Computed values

crystal, space group, case, method, remark, result
Ir4Mn, "C2/m, monoclinic", P = 8 GPa, DFT (PBEsol), -, longest center-to-vertex distance in the Mn coordination polyhedron 2.671 Å; ΔV/V0 -2.247 %
MnRu3, "Pmmn, orthorhombic", -2.4% biaxial strain parallel to (001), DFT (r2SCAN), -, longest center-to-vertex distance in the Mn coordination polyhedron 2.726 Å; out-of-plane strain normal to (001) 1.786 %
MnSn6, "Cmcm, orthorhombic", -, DFT (r2SCAN), -, longest center-to-vertex distance in the Mn coordination polyhedron 3.327 Å
TaMnIr2, Pmmm, at 2 GPa, DFT (PBEsol), not the ground state, longest center-to-vertex distance in the Mn coordination polyhedron 2.738 Å; ΔV/V0 -0.699 %
Li7Mn5O12, "P2/m, monoclinic", -3% biaxial strain parallel to (100), DFT (PBEsol), -, longest center-to-vertex distance in the Mn coordination polyhedron 1.952 Å; out-of-plane strain normal to (100) 1.632 %
Mn6B2Si, Immm, -, DFT (r2SCAN), -, longest center-to-vertex distance in the Mn coordination polyhedron 2.680 Å
MnPt2Co3, "C2/m, monoclinic", +1.5% uniaxial deformation along [010], DFT (PBEsol), -, longest center-to-vertex distance in the Mn coordination polyhedron 2.634 Å; mean transverse normal strain -0.534 %
MnFe2Al3, "Cmmm, orthorhombic", P = 8 GPa, DFT (PBEsol), -, longest center-to-vertex distance in the Mn coordination polyhedron 2.872 Å; ΔV/V0 -4.152 %
MnFe3Al2, "Cmmm, orthorhombic", P = 6 GPa, DFT (PBEsol), -, longest center-to-vertex distance in the Mn coordination polyhedron 2.422 Å; ΔV/V0 -2.679 %
MnNi2, "C2/m, monoclinic", +0.75% uniaxial deformation along [010], DFT (r2SCAN), -, longest center-to-vertex distance in the Mn coordination polyhedron 2.549 Å
MnO2 (manganese dioxide), "Pnnm, orthorhombic", +0.5% biaxial strain parallel to (001), DFT (PBEsol), -, longest center-to-vertex distance in the Mn coordination polyhedron 1.885 Å; out-of-plane strain normal to (001) -0.346 %
FeMnNi3, "Cmcm, orthorhombic", -, DFT (r2SCAN), -, longest center-to-vertex distance in the Mn coordination polyhedron 2.704 Å
Mg2MnSe3, "Imm2, orthorhombic", P = 2 GPa, DFT (PBEsol), -, longest center-to-vertex distance in the Mn coordination polyhedron 2.488 Å; ΔV/V0 -3.594 %
Mn5Fe, Cm, -1.6% biaxial strain in the (100) plane, DFT (r2SCAN), -, longest center-to-vertex distance in the Mn coordination polyhedron 2.480 Å; out-of-plane strain normal to (100) 1.375 %
MnAu5, "Pmmn, orthorhombic", +2.4% biaxial strain parallel to (100), DFT (PBEsol), -, longest center-to-vertex distance in the Mn coordination polyhedron 3.018 Å; out-of-plane strain normal to (100) -3.758 %
Mn2Fe3Co2Pt, "C2/m, monoclinic", +3.6% uniaxial deformation along [001], DFT (PBEsol), -, longest center-to-vertex distance in the Mn coordination polyhedron 2.507 Å; mean transverse normal strain -1.300 %
MnFe6Al5, "Cmmm, orthorhombic", -1% biaxial strain parallel to (001), DFT (PBEsol), -, longest center-to-vertex distance in the Mn coordination polyhedron 2.423 Å; out-of-plane strain normal to (001) 0.987 %